Calculated properties

With r2SCAN+D3(BJ)-ATM, we obtain for Ru$_4$SeCl$_9$Br$_2$ [P1] (middle pair) (remark: doubtful: it includes the strain energy of another functional's geometry) an E(pair) − E(isolated defects) of -0.060 eV.